Sn3CGe2 in P-4m2 was studied in r2SCAN meta-GGA, where its density of states within about 0.4 eV of the Fermi energy equals 0.125 states/eV per atom.